DFT results

Task: estimate the r²SCAN result for a Ga atom (bonded to 5 O; 3.53 Å from the defect) at an O vacancy holding one H (charge -1; as H on metal; the missing O was bonded to 3 In; nearest metals In at 1.6 Å, In at 2.1 Å, In at 2.2 Å, Ga at 2.9 Å and Ga at 3.5 Å) in a-InGaZnO4 model prepared by cooling at 3 K/ps (remark: such values missed their lab check; a learned potential made the glass; metals trap two of the electrons, and in HSE06 such forms are almost never as stable as charge +1).
Answer: quadrupole coupling C_Q of ⁷¹Ga -11.7 MHz and field-gradient asymmetry η 0.53